First-principles data

TaFeAs [P$\bar{6}$2m] was studied in DFT (PBEsol), where its DOS within ~0.4 eV of E$_F$ equals 0.827 states/eV per atom, its spin polarization near the Fermi level equals 2.51 % and its highest spin magnetic moment among all atomic sites equals 0.467 μB. ZrMn$_6$AlInSn$_4$ [P$\bar{6}$m2] was studied in DFT (PBEsol), where its DOS within ~0.4 eV of E$_F$ equals 0.747 states/eV per atom, its spin polarization near the Fermi level equals 1.62 %, its highest spin magnetic moment among all atomic sites equals 2.258 μB and its enthalpy of mixing ΔH$_{mix}$ from the P$\bar{6}$m2 end members ZrMn$_6$AlSn$_5$ and ZrMn$_6$AlIn$_5$ equals -11.78 meV atom⁻¹. Within BLYP, tin substituting for indium (SnIn) (site 2 of 3) in PtIn$_5$ [Fmmm] (1 of 20 replaced) is found to have a DOS within ~0.4 eV of E$_F$ of 0.294 states/eV per atom. Within optPBE-vdW, YbFe$_2$ [P6$_3$/mmc] (remark: 4f moments left out) is found to have a DOS within ~0.4 eV of E$_F$ of 1.248 states/eV per atom, a spin polarization near the Fermi level of -25.74 % and a highest spin magnetic moment among all atomic sites of 1.621 μB. Within rev-vdW-DF2, Sb substituting for Al (site 1 of 2) in D022 TaAl3 [I4/mmm] (1 in 27) is found to have a DOS within ~0.4 eV of E$_F$ of 0.274 states/eV per atom. Within HSE06 hybrid DFT, a neutral Cu vacancy (site 2 of 2) in AgCu4F8 [C2/m] (26-atom cell) (remark: doubtful: the average over energy may be far from the value at the Fermi level itself, and can even change the other way) is found to have a DOS within ~0.4 eV of E$_F$ of 0.001 states/eV per atom. Within rMS-RPBEl, Co$_2$Al$_3$ [P$\bar{3}$m1] is found to have a DOS within ~0.4 eV of E$_F$ of 0.724 states/eV per atom. Within HSE06 hybrid DFT, Ti3Mo2Si3C8 [P3m1] is found to have a DOS within ~0.4 eV of E$_F$ of 0.238 states/eV per atom. Within HSE06 hybrid DFT, Sn substituting for Al in Mg2RhAl4Ge2 [C2/m] (1 in 16) is found to have a DOS within ~0.4 eV of E$_F$ of 0.207 states/eV per atom. Within r2SCAN meta-GGA, karelianite (V$_2$O$_3$) is found to have a DOS within ~0.4 eV of E$_F$ of 0.484 states/eV per atom, a spin polarization near the Fermi level of 99.31 % and a highest spin magnetic moment among all atomic sites of 1.903 μB. As measured, it has an ordered moment of 1.2 μB (for V). CaPd$_4$Bi$_2$ [P4$_2$/mnm] was studied in TM, where its DOS within ~0.4 eV of E$_F$ equals 0.541 states/eV per atom. Within r2SCAN meta-GGA, nickel substituting for platinum (NiPt) (11-fold site) in hexagonal Pt$_2$Si (5.56% Ni doping) is found to have a DOS within ~0.4 eV of E$_F$ of 0.201 states/eV per atom. Within AM05, neutral hydrogen at an interstitial site (H$_{\mathrm{i}}$) in LaRh$_2$ZnSi [P4/nmm] (30 atoms/cell) is found to have a DOS within ~0.4 eV of E$_F$ of 0.448 states/eV per atom. Within AM05, Nb$_4$N$_5$ [I4/m] is found to have a DOS within ~0.4 eV of E$_F$ of 0.246 states/eV per atom. Potassium substituting for lanthanum (KLa) (site 1 of 2) in La$_6$Sb$_5$Se [C2/m] (1 of 18 replaced) was studied in r2SCAN meta-GGA, where its DOS within ~0.4 eV of E$_F$ equals 0.158 states/eV per atom. Within SOGGA11, Sn$_4$S$_3$Se$_3$Te$_2$ [Pm] is found to have a DOS within ~0.4 eV of E$_F$ of 0.178 states/eV per atom. A neutral vacancy on the silicon sublattice (VSi) (site 6 of 8) in Pt$_5$Ni$_3$Si$_8$ [Pm] (32 atoms/cell) was studied in vdW-DF3-opt2, where its DOS within ~0.4 eV of E$_F$ equals 0.268 states/eV per atom. Within r2SCAN meta-GGA, a neutral vacancy on the nitrogen sublattice (VN) in CrNiN$_2$ [I$\bar{4}$2d] (32 atoms/cell) (remark: doubtful) is found to have a DOS within ~0.4 eV of E$_F$ of 0.351 states/eV per atom, a spin polarization near the Fermi level of 69.24 %, a net spin magnetic moment per cell of 1.019 μB and a highest spin magnetic moment among all atomic sites of 1.903 μB. Titanium substituting for tantalum (Ti$_{\mathrm{Ta}}$) (site 1 of 2) in Ta$_3$V$_2$CN$_4$ [P$\bar{6}$m2] (1 of 12 replaced) was studied in r²SCAN+D3(BJ), where its DOS within ~0.4 eV of E$_F$ equals 0.436 states/eV per atom. Within DFT (PBEsol), a neutral strontium interstitial (Sr$_{\mathrm{i}}$) in BaSr$_5$Mg$_4$ [P4/mmm] (40 atoms/cell) is found to have a DOS within ~0.4 eV of E$_F$ of 1.011 states/eV per atom. A neutral indium-on-yttrium antisite defect (InY) (14-fold site) in Y$_6$FeIn$_2$ [P$\bar{6}$2m] (27 atoms/cell) was studied in DFT (PBEsol), where its DOS within ~0.4 eV of E$_F$ equals 1.153 states/eV per atom, its spin polarization near the Fermi level equals -1.89 %, its net spin magnetic moment per cell equals 0.343 μB and its highest spin magnetic moment among all atomic sites equals 0.698 μB. Within HSE06 hybrid DFT, indium substituting for zinc (InZn) (site 1 of 2) in MgZn$_4$ [C2/m] (1 of 24 replaced) (remark: doubtful) is found to have a DOS within ~0.4 eV of E$_F$ of 0.270 states/eV per atom. Within r²SCAN+SOC, Pb substituting for Sn in Ti3Sn [Pm-3m] (1 in 8) is found to have a DOS within ~0.4 eV of E$_F$ of 1.346 states/eV per atom. Within HSEsol, Ga substituting for In in Pd2InO4 [C2/c] (1 in 4) is found to have a DOS within ~0.4 eV of E$_F$ of 0.083 states/eV per atom. Within r²SCAN+SOC, HfWRuC [P$\bar{6}$m2] is found to have a DOS within ~0.4 eV of E$_F$ of 0.495 states/eV per atom. Within r²SCAN+rVV10, Mo substituting for V (8-fold site) in V3Ru5 [Pbam] (1 in 12) is found to have a DOS within ~0.4 eV of E$_F$ of 0.526 states/eV per atom. Zinc substituting for iron (ZnFe) (next to 3 Co, 7 Fe and 4 Ga) in Fe$_4$CoGa$_2$ [R$\bar{3}$m] (1 of 16 replaced) was studied in HSE06 hybrid DFT, where its DOS within ~0.4 eV of E$_F$ equals 0.329 states/eV per atom, its spin polarization near the Fermi level equals -38.03 %, its net spin magnetic moment per cell equals 47.69 μB and its highest spin magnetic moment among all atomic sites equals 3.002 μB. Zn substituting for Fe in FeCo2Pt [P4/mmm] (12.5% Zn) was studied in DFT (PBEsol), where its DOS within ~0.4 eV of E$_F$ equals 1.088 states/eV per atom, its spin polarization near the Fermi level equals -41.79 %, its net spin magnetic moment per cell equals 47.48 μB and its highest spin magnetic moment among all atomic sites equals 2.771 μB. Within HSEsol, nickel substituting for aluminum (NiAl) (11-fold site) in Fe$_5$Al$_8$ [I$\bar{4}$3m] (1 of 16 replaced) is found to have a DOS within ~0.4 eV of E$_F$ of 0.264 states/eV per atom, a spin polarization near the Fermi level of -17.93 %, a net spin magnetic moment per cell of 20.93 μB and a highest spin magnetic moment among all atomic sites of 2.850 μB. Within rSCAN, GeSi$_{13}$C$_2$ [Cm] is found to have a DOS within ~0.4 eV of E$_F$ of 0.082 states/eV per atom. Within DFT (PBEsol), Cu [Fm-3m] is found to have a DOS within ~0.4 eV of E$_F$ of 0.297 states/eV per atom. Within DFT (PBEsol), La$_4$Au$_2$Ag$_3$ [P$\bar{3}$m1] is found to have a DOS within ~0.4 eV of E$_F$ of 0.772 states/eV per atom.